formula	system	theory	remark	⁷¹Ga quadrupole coupling C_Q (eQV_zz/h) [MHz]	electric-field-gradient (EFG) asymmetry η
amorphous InGaZnO<sub>4</sub> cooled from the melt at 3 K/ps	Ga atom (with a share of the trapped electrons; neighbours O at 1.85, 1.86 and 1.95 Å; nearest metal In at 2.62 Å; 1.54 Å from the defect) at an O vacancy (charge 0; the missing O was bonded to 2 In and 1 Ga; nearest metals Ga at 1.5 Å, In at 1.8 Å, In at 2.4 Å, Zn at 3.2 Å and Zn at 3.2 Å)	HSE06 on r²SCAN geometries	such values missed their lab check; a learned potential made the glass	20.4	0.72